{"compound": "Ba2SrNbO6H", "space_group": "P1, triclinic", "system": "gap: HSE06, wavelength: 1064, thickness: 500", "method": "an independent-particle absorption spectrum (r2SCAN, shifted to HSE06's gap)", "computed absorption onset relative to the band gap [eV]": 0.36, "RI at 1064 nm": 1.95, "optical birefringence at 1064 nm": 0.066}
{"compound": "thoreaulite (Ta2SnO6)", "system": "gap: G0W0, wavelength: 589, thickness: 500", "method": "an independent-particle absorption spectrum (r2SCAN+rVV10, shifted to G0W0's gap)", "computed absorption onset relative to the band gap [eV]": 0.10, "RI at 589 nm": 2.31, "optical birefringence at 589 nm": 0.158, "measured": "refractive index = 2.499 (at 589 nm, greatest principal value)"}